Calculated properties

Calculations on a knocked-on tungsten atom in tungsten disulphide (WS<sub>2</sub>) (2H, PKA with 6 S neighbours, 150 atoms, T = 0 K, r2SCAN+rVV10 lattice, direction [-1 0.5 0.5 0.29], 24° from the closest bond vector, passing 1.0 Å from the S atom 2.2 Å ahead, one run with E<sub>PKA</sub> = 20.6 eV) with PBEsol on r2SCAN geometries (remark: not checked against measurements) yield a maximum potential energy along the trajectory relative to the perfect crystal of 16.18 eV.